Ga1 La2 Ru1 Sb1 (P4/mmm) | MACE-MPA-0 (machine-learned potential) (remark: without LO-TO splitting) | highest phonon wavenumber at q = 0 (without LO–TO splitting): 308 1/cm
C1 Cr1 Ta1 (P3m1), +1.5% biaxial strain in the (11-20) plane | PET-OMat-S (machine-learned potential) (remark: without LO-TO splitting) | highest phonon wavenumber at q = 0 (without LO–TO splitting): 639 1/cm